Calculated properties

HSE06 hybrid DFT gives CuAg$_{3}$Mo$_{2}$Te$_{8}$ (F222) (ε$_{biax}$ = +2% in the (010) plane) a theoretical band gap E$_{g}$ of 0.6 eV.

GW (G0W0 from HSE06) predicts that BaPb$_{2}$Te$_{3}$ (P$\bar{3}$m1) (+1% biaxial strain in (0001), no Poisson relaxation) has a theoretical band gap E$_{g}$ of 2.0 eV.

HSE06 hybrid DFT predicts that Mg2CdSnO4 (Imm2) has a theoretical band gap E$_{g}$ of 1.6 eV.

DFT (PBEsol) gives Hf$_{3}$Co$_{2}$NiSi$_{3}$ (P3m1) a theoretical band gap E$_{g}$ of 0.0 eV.

GW (G0W0 from PBEsol) gives Rb$_{2}$CaMgSb$_{2}$ (P$\bar{4}$m2) (uniaxial strain ε = -1% along [001]) a theoretical band gap E$_{g}$ of 1.8 eV.

rev-vdW-DF2 gives B2ClBr5 (Pm) a theoretical band gap E$_{g}$ of 3.5 eV.

HSE06 hybrid DFT gives SbGaO3 (Pnma) (on the lattice of SbInO3) a theoretical band gap E$_{g}$ of 3.4 eV.

HSE06 hybrid DFT gives CoPtAl2 (P21) (-0.75% uniaxial strain along [100]) a theoretical band gap E$_{g}$ of 0.0 eV.

sX-LDA predicts that Y3O (R-3c) has a theoretical band gap E$_{g}$ of 0.0 eV.

r2SCAN meta-GGA predicts that Ti2Ir2In (P4/mbm) has a theoretical band gap E$_{g}$ of 0.0 eV.

HSE06 hybrid DFT gives Pb$_{5}$S$_{2}$SeTe$_{2}$ (I4mm) (P = 4 GPa) a theoretical band gap E$_{g}$ of 0.4 eV.

DFT-LDA gives GaAlSe$_{2}$ (P$\bar{6}$m2) a theoretical band gap E$_{g}$ of 0.9 eV.

DFT (PBEsol) gives SiSn (P63/mmc) a theoretical band gap E$_{g}$ of 0.0 eV.

HSE06 hybrid DFT predicts that CsAuSe$_{2}$ (P4/mbm) (P = 1 GPa) has a theoretical band gap E$_{g}$ of 1.8 eV.

DD-r2SCANH gives rhombohedral BiAlO$_{3}$ (R3c) (ε$_{biax}$ = +1% in the (11$\bar{2}$0) plane) a theoretical band gap E$_{g}$ of 4.8 eV.

r2SCAN meta-GGA predicts that TiRh3 (Pm-3m) (+3.6% biaxial strain in the (110) plane) has a theoretical band gap E$_{g}$ of 0.0 eV. Measurements on unstrained TiRh3 (Pm-3m) find a band gap of 0 eV (a metal, no gap).